Calculated properties

formula & symmetry & system & theory & remark & defect formation enthalpy ΔH$_f$ [eV] \\
\hline
K$_2$CaSn$_2$S$_4$ & C2/m & neutral vacant S site (5-fold site), relative to the pure elements, supercell of 27 atoms & HSE06 & - & 2.8 \\
RbAlS$_2$ & C2 & neutral vacant S site (4-fold site), relative to the pure elements, supercell of 32 atoms & r²SCAN & doubtful: it includes the strain energy of another functional's geometry & 3.8 \\